First-principles data

formula & symmetry & theory & result \\
\hline
CaGa2Se4 & Cccm, #66 & r²SCAN+rVV10 shifted to the HSE06 gap & zero-frequency electronic refractive index 2.51; optical dielectric constant 6.31; index of refraction n for 589 nm light 2.67; Δn (long-wavelength limit) 0.215; 589 nm birefringence 0.256; Abbe number 13 \\
ordered Ba0.25Sr0.75Cu & P3m1, #156 & r²SCAN+rVV10 & 400–700 nm absorption cross section per volume of a sphere in water in the small-particle limit 41 μm²/μm³; 700–1350 nm absorption cross section per volume of a sphere in water in the small-particle limit 7.2 μm²/μm³ \\
Am2(CN2)3 & C2/m & r²SCAN & average partial charge on americium by Bader partitioning 2.09 e; average partial charge on carbon by Bader partitioning 1.77 e; average partial charge on nitrogen by Bader partitioning -1.58 e \\
C20H26Cl4F2N8P4 & P-1, #2 & r²SCAN+rVV10 & electron mass 15° off the [01−1] direction 5.5 m_0; electron mass 4° off the [111] direction 10 m_0; electron mass 23° off the [1−10] direction 28 m_0 \\